compound	space group	method	remark	result
Bi1 Cs1 Na1	P-1, no. 2	r²SCAN+rVV10	-	energy separation between the two highest valence bands 0.23 eV
C8H2Cl2O4Zn	P21/c, no. 14	r²SCAN + spin-orbit coupling	-	VB spin splitting 0.00 meV; valence-band spin-splitting constant 0.00 eV Å; magnitude of the conduction-band spin splitting 0.00 meV; coefficient α of the linear-in-k spin splitting in the conduction band 0.00 eV Å
C14H14CuN8O12	P-1	r²SCAN+rVV10	-	Bader partial charge averaged over Cu sites 1.27 e; Bader partial charge averaged over C sites 0.33 e; Bader partial charge averaged over O sites -0.66 e; Bader partial charge averaged over N sites -0.36 e; Bader partial charge averaged over H sites 0.35 e
Sc5 Sn6 Ti5	Amm2, no. 38	r2SCAN	-	⟨V_Bader⟩(Sc) 14.0 Å3; ⟨V_Bader⟩(Ti) 14.1 Å3; ⟨V_Bader⟩(Sn) 32.8 Å3
ZrTi2Ru	Immm	r2SCAN	-	bulk modulus K 141 GPa
Hf2NiPdCu2Ga2	P-4m2	r2SCAN	-	magnitude of the Ni quadrupole coupling constant 0.926 MHz; highest-frequency Ni NQR line 0.463 MHz; Vzz at the Pd nucleus -0.25 ×10²¹ V/m²; EFG asymmetry parameter η at the Pd site 0.00; magnitude of the Pd quadrupole coupling constant 3.97 MHz; highest-frequency Pd NQR line 1.19 MHz
Br2 F11 Rb1	I4/mcm, no. 140	r²SCAN + spin-orbit coupling	-	VB spin splitting 0.00 meV; valence-band spin-splitting constant 0.00 eV Å; magnitude of the conduction-band spin splitting 0.00 meV; coefficient α of the linear-in-k spin splitting in the conduction band 0.00 eV Å
Pd2 Sb1 Sr1	Pnma, no. 62	r2SCAN	-	E_form -0.8 eV/atom
MnS3O9	Cc	r²SCAN+U	-	mh* (∥ a) 20 m_0
Fe1 Sb2 Se4	C2/m, no. 12	r²SCAN+rVV10	-	modulus of rigidity 11.4 GPa; Young's modulus of elasticity 30.5 GPa; lateral contraction ratio ν 0.33; crystal density 5.76 g/cm^3; inverse volume compressibility 26.9 GPa; universal anisotropy index A^U 17
C1 P3 Te4 Y8	R-3m, no. 166	r²SCAN+rVV10	-	real relative permittivity (n² − k²) at 633 nm 9.2; imaginary permittivity ε″ at 633 nm 6.6
Cu1 Sn1 Zn1	F-43m, no. 216	r2SCAN	-	nearest-neighbour Cu–Sn distance 2.60 Å; nearest-neighbour Cu–Zn distance 2.60 Å
Ir2Zn5Ga	Immm	r2SCAN	-	nearest-neighbour Ir–Ga distance 2.49 Å; nearest-neighbour Ir–Zn distance 2.51 Å
Nb1 Rh5 Zr2	Pbam, no. 55	r2SCAN	-	V/N 16 Å^3/atom
CsAg2InBr6	R3	r²SCAN+rVV10	-	occupation n_5p per In atom 1.5; occupation n_4p per Br atom 5.5; normalized first moment of the occupied Br 4p projected density of states about the VBM -2.41 eV
ordered Ba1.5Sr0.5Au	C2/m, no. 12	r²SCAN+rVV10	-	magnetic moment per atom 0.0 μB per atom
Ca1 Cr1 O6 Si2	C2/c, no. 15	r²SCAN+U	-	magnetic moment per atom 0.0 μB per atom
Al1 Co1 Pt2	I4/mmm, no. 139	r2SCAN	-	d(log moment)/d(log volume) 0.52; inverse volume compressibility 216 GPa
Te8 Ti3 V1	R-3m, no. 166	r²SCAN+rVV10	-	occupation n_3d per Ti atom 2.8; normalized first moment of the occupied Ti 3d projected density of states about EF -2.28 eV; occupation n_3d per V atom 3.8; normalized first moment of the occupied V 3d projected density of states about EF -1.59 eV; occupation n_5s per Te atom 1.8; normalized first moment of the occupied Te 5s projected density of states about EF -11.06 eV
ordered Cs1.5Rb0.5CdBr4	P-3m1, no. 164	r²SCAN+rVV10	-	energy separation between the two highest valence bands 0.00 eV
As1 Pt2 Te1	R3m, no. 160	r²SCAN+rVV10	-	Vzz at the As nucleus 10.1 ×10²¹ V/m²; EFG asymmetry parameter η at the As site 0.00; magnitude of the As quadrupole coupling constant 76.3 MHz; highest-frequency As NQR line 38.2 MHz; Vzz at the Te nucleus -15.9 ×10²¹ V/m²; EFG asymmetry parameter η at the Te site 0.00
Nb3In	Cmcm	r2SCAN	-	Vzz at the In nucleus -2.10 ×10²¹ V/m²; EFG asymmetry parameter η at the In site 0.35; magnitude of the In quadrupole coupling constant 39.2 MHz; highest-frequency In NQR line 6.47 MHz
Mn2 Ni1	Pnma, no. 62	r2SCAN	-	⟨V_Bader⟩(Mn) 12.3 Å3; ⟨V_Bader⟩(Ni) 14.2 Å3
ScAg4In	F-43m	r2SCAN	metallic, and in good metals electrons carry most of the heat	K/G 2.37; longitudinal elastic wave velocity (vl) 4.19 km/s; transverse wave speed cT 2.18 km/s; mean acoustic wave velocity 2.44 km/s; T_Debye 271 K; κ_min 0.66 W/m·K